{"formula": "ordered K0.25Li0.75MgVSi4O12", "sg": "P-1", "xc": "r2SCAN", "heat of formation [eV/atom]": -2.89}
{"formula": "ordered WTeSe0.5S0.5", "sg": "P-1", "xc": "r²SCAN+rVV10", "heat of formation [eV/atom]": -0.33}
{"formula": "Nb4ZnS8", "sg": "F-43m", "xc": "r2SCAN", "heat of formation [eV/atom]": -1.20}
{"formula": "Co4Cu18Te15", "sg": "P4mm", "xc": "r2SCAN", "heat of formation [eV/atom]": 0.02}
{"formula": "Be4MgN3", "sg": "P-31m", "xc": "r2SCAN", "heat of formation [eV/atom]": -0.91}
{"formula": "BaTiF6", "sg": "R-3", "xc": "r2SCAN", "heat of formation [eV/atom]": -3.97}
{"formula": "3R-silver gallate", "xc": "r2SCAN", "heat of formation [eV/atom]": -1.42}
{"formula": "AgCuZnSiTe4", "sg": "I-4", "xc": "HSE06+D3", "heat of formation [eV/atom]": -0.19}
{"formula": "Ba8Sr7PdO32", "sg": "P1", "xc": "r2SCAN", "heat of formation [eV/atom]": -1.93}
{"formula": "Sc2Mn6O9", "sg": "P-31m", "xc": "r2SCAN", "heat of formation [eV/atom]": -2.41}
{"formula": "FeO4N", "sg": "Pna2_1", "xc": "r²SCAN+U+rVV10", "heat of formation [eV/atom]": -0.76}
{"formula": "BiAl4Sb3", "sg": "Pmn2_1", "xc": "r²SCAN+rVV10", "heat of formation [eV/atom]": -0.16}
{"formula": "CrVTi4C6", "sg": "P2/m", "xc": "r2SCAN", "heat of formation [eV/atom]": -0.73}
{"formula": "TlBi4V5W4O32", "sg": "P1", "xc": "r²SCAN+rVV10", "heat of formation [eV/atom]": -2.15}
{"formula": "Na6WO8", "sg": "P31m", "xc": "r2SCAN", "heat of formation [eV/atom]": -1.63}
{"formula": "Fe2Ge2Si", "sg": "P4/mmm", "xc": "r2SCAN", "heat of formation [eV/atom]": 0.02}